Computed values

amorphous Ni60Nb40 with one added In atom, relaxed from the largest voids, site-averaged
functional: PBEsol on r²SCAN geometries
remark: not checked against measurements; a learned potential made the glass
solution energy (against bulk In): 1.12 eV
solution energy at the easiest hop's saddle (against bulk In): 2.60 eV

Os (space group P63/mmc), Bi on Os's site
functional: PBEsol on r²SCAN geometries
remark: not checked against measurements
solution energy (against bulk Bi): 4.17 eV

an extra Ge atom in amorphous Ta75Si25, relaxed from the largest voids, mean over sites
functional: r2SCAN meta-GGA
remark: not checked against measurements; a learned potential made the glass
solution energy (against bulk Ge): 0.77 eV

amorphous HfO2 with one added Na atom, q = +1, midgap Fermi level, mean over the most stable site in each supercell
functional: r²SCAN+rVV10 on r²SCAN geometries
remark: not checked against measurements; a learned potential made the glass; the glass settled further in some cells
solution energy (against bulk Na): -1.70 eV
solution energy (against a free Na atom): -2.84 eV

Mo3Si (trimolybdenum silicide) (space group Pm-3n, no. 223), phosphorus at an interstitial site, ground-state configuration, 1 Si and 3 Mo around P, matrix Si forced out of lattice positions, P supplied by PH3 with loss of H2
functional: r2SCAN meta-GGA
remark: not checked against measurements
solution energy (without zero-point energy): 5.43 eV
solution energy (with zero-point energy): 5.27 eV

an extra Mg atom in amorphous ZrB2, relaxed from the largest voids, mean over sites
functional: RPBE on r²SCAN geometries
remark: not checked against measurements; a learned potential made the glass
solution energy (against bulk Mg): 1.21 eV

amorphous Ni50Zr50 with one added Na atom, relaxed from the largest voids, site-averaged
functional: r2SCAN meta-GGA
remark: not checked against measurements; a learned potential made the glass
solution energy (against bulk Na): 2.12 eV

TaN (tantalum(III) nitride) (space group P-62m, no. 189), C bound to the N vacancy, relative to the defect-free crystal, C adjacent to 5 Ta, CH4 as C source and H2 as by-product, pure N as reservoir for the removed N
functional: RPBE on rescaled r²SCAN geometries
remark: not checked against measurements
solution energy (without zero-point energy): 2.13 eV
solution energy (with zero-point energy from r2SCAN): 1.61 eV

V2N (space group P-31m), Rh on N's site, the lowest of the inequivalent sites
functional: optB86b-vdW on r²SCAN geometries
remark: not checked against measurements
solution energy (against bulk Rh and N2): 6.29 eV

amorphous AlN with one added Ti atom, charge state 0, ground-state site in each structural model, averaged over models
functional: r²SCAN+rVV10 on r²SCAN geometries
remark: not checked against measurements; a learned potential made the glass
solution energy (against bulk Ti): 0.80 eV
solution energy (against a free Ti atom): -4.08 eV

Ta4N5 (space group I4/m), interstitial Re
functional: optB86b-vdW on r²SCAN geometries
remark: not checked against measurements
solution energy (against bulk Re): 3.40 eV

CoSi2 (cobalt disilicide) (space group Fm-3m, no. 225), P bound to the Si vacancy, 4 Co and 6 Si around P, counting Si vacancy formation relative to pure Si, P supplied by PH3 with loss of H2
functional: PBEsol on rescaled r²SCAN geometries
remark: not checked against measurements
solution energy (without zero-point energy): -0.04 eV
solution energy (with zero-point energy from r2SCAN): -0.21 eV

amorphous CaMgSi2O6 with one added Ru atom, q = -1, midgap Fermi level, mean over the most stable site in each supercell
functional: HSE06 on r²SCAN geometries
remark: not checked against measurements; a learned potential made the glass
solution energy (against a free Ru atom): -0.53 eV

Ta2C (ditantalum carbide) (space group P-3m1, no. 164), antimony on the carbon site
functional: PBEsol on r²SCAN geometries
remark: not checked against measurements
solution energy (against bulk Sb and diamond): 8.62 eV

TiSi2 (titanium disilicide) (space group Cmcm, no. 63), niobium on the silicon site, most stable of the symmetry-inequivalent sites, chemical-potential limits from the pure elements or the onset of spontaneous vacancies, other compounds neglected
functional: PBEsol on r²SCAN geometries
remark: not checked against measurements
solution energy (Ti-rich, Nb from bulk Nb): 0.22 eV
solution energy (Si-rich, Nb from bulk Nb): 1.23 eV

Ta2N (space group P-31m), Pt on Ta's site, rich limits set by the pure elements or spontaneous vacancies, ignoring other compounds
functional: PBEsol on r²SCAN geometries
remark: not checked against measurements
solution energy (Ta-rich, Pt from bulk Pt): 2.54 eV
solution energy (N-rich, Pt from bulk Pt): 0.95 eV